Calculated properties

- (010)-oriented TiAl5 surface [Cmmm, No. 65], 12.5 Å thick film: DFT (PBEsol) near-Fermi-level density of states (DOS, window half-width ≈ 0.2 eV) 0.477 states/eV per atom
- ordered Mg0.2Cd0.8O, slab model of the (001) surface, ca. 9 Å thick, outermost cadmium exchanged for mercury: vdW-DF3-opt1 near-Fermi-level density of states (DOS, window half-width ≈ 0.2 eV) 0.239 states/eV per atom
- (001)-oriented Au6Ag2Zn3 surface [C2/m, No. 12], 10.3 Å thick film: optB88-vdW near-Fermi-level density of states (DOS, window half-width ≈ 0.2 eV) 0.284 states/eV per atom
- (001)-oriented YCu3P2 surface [C2/m, No. 12], 19.0 Å thick film: HSEsol near-Fermi-level density of states (DOS, window half-width ≈ 0.2 eV) 0.180 states/eV per atom
- (001)-oriented Cs4CaF5 surface [I4/m, No. 87], 4.5 Å thick film: GAM (remark: doubtful) near-Fermi-level density of states (DOS, window half-width ≈ 0.2 eV) 0.252 states/eV per atom
- MoRuAl4 [Cmmm], (010) surface, 16.9 Å film: DFT (PBEsol) near-Fermi-level density of states (DOS, window half-width ≈ 0.2 eV) 0.638 states/eV per atom
- (110)-oriented HfRhCuZn surface [F-43m, No. 216], 4.4 Å thick film: SOGGA near-Fermi-level density of states (DOS, window half-width ≈ 0.2 eV) 0.858 states/eV per atom
- Sc2HfGa, slab model of the (110) surface, about 9 Å thick, orientation given in the ordered crystal's axes, with aluminum in place of the outermost gallium: hybrid DFT (HSE06) near-Fermi-level density of states (DOS, window half-width ≈ 0.2 eV) 0.843 states/eV per atom
- pentacopper silicide (Cu5Si) [P-62m, No. 189], (10-10)-oriented surface, 3.8 Å thick film: DFT (r2SCAN) near-Fermi-level density of states (DOS, window half-width ≈ 0.2 eV) 0.326 states/eV per atom
- (001)-oriented PoSe3 surface [Im-3m, No. 229], 11.7 Å thick film: DFT (r2SCAN) (remark: doubtful) near-Fermi-level density of states (DOS, window half-width ≈ 0.2 eV) 0.486 states/eV per atom
- NbCo [P63/mmc], (10-10) surface, 4.3 Å film: DFT (r2SCAN) near-Fermi-level density of states (DOS, window half-width ≈ 0.2 eV) 0.990 states/eV per atom, DOS spin polarization near EF -39.41 %, largest single-site spin moment (m_max) 1.757 μB
- (010)-oriented TaW2Mo surface [Imm2, No. 44], 4.5 Å thick film: optB86b-vdW near-Fermi-level density of states (DOS, window half-width ≈ 0.2 eV) 1.249 states/eV per atom
- (11-20)-oriented Co2AgCu surface [R3m, No. 160], 3.9 Å thick film: DFT (PBEsol) near-Fermi-level density of states (DOS, window half-width ≈ 0.2 eV) 0.722 states/eV per atom, DOS spin polarization near EF -59.79 %, largest single-site spin moment (m_max) 1.906 μB
- NbVRu2 [P4/mmm], (110) surface, 4.1 Å film: HISS near-Fermi-level density of states (DOS, window half-width ≈ 0.2 eV) 0.918 states/eV per atom
- Ti3MoC4 [C2/m], (010) surface, 7.6 Å film: r2SCAN+D3(BJ) near-Fermi-level density of states (DOS, window half-width ≈ 0.2 eV) 0.345 states/eV per atom
- CeCoGe3 [I4mm]: DFT (r2SCAN) near-Fermi-level density of states (DOS, window half-width ≈ 0.2 eV) 0.975 states/eV per atom
- (100)-oriented GdCuGa3 surface [I4mm, No. 107], 8.2 Å thick film: mBEEF near-Fermi-level density of states (DOS, window half-width ≈ 0.2 eV) 0.517 states/eV per atom, DOS spin polarization near EF -16.16 %, largest single-site spin moment (m_max) 6.953 μB
- (100)-oriented Ti5ZnGa2 surface [I4/mmm, No. 139], 7.9 Å thick film: DFT (LDA) near-Fermi-level density of states (DOS, window half-width ≈ 0.2 eV) 1.229 states/eV per atom
- (110)-oriented Ti4Ta4W3 surface [C2/m, No. 12], 4.5 Å thick film: DFT (r2SCAN) near-Fermi-level density of states (DOS, window half-width ≈ 0.2 eV) 1.303 states/eV per atom
- TiAsS4 [P2/m, No. 10]: TASK near-Fermi-level density of states (DOS, window half-width ≈ 0.2 eV) 0.303 states/eV per atom
- Sc4FeCo3 [I4/mmm, No. 139]: DFT (r2SCAN) near-Fermi-level density of states (DOS, window half-width ≈ 0.2 eV) 0.386 states/eV per atom
- Ag2Te3 [Immm], (010) surface, 13.0 Å film: HISS (remark: doubtful) near-Fermi-level density of states (DOS, window half-width ≈ 0.2 eV) 0.226 states/eV per atom
- NiCu3Al6 [P3m1], (11-20) surface, 8.2 Å film: MS-PBEl near-Fermi-level density of states (DOS, window half-width ≈ 0.2 eV) 0.272 states/eV per atom
- (10-10)-oriented Pd3AgCu2 surface [P-3m1, No. 164], 9.4 Å thick film: DFT (LDA) near-Fermi-level density of states (DOS, window half-width ≈ 0.2 eV) 0.590 states/eV per atom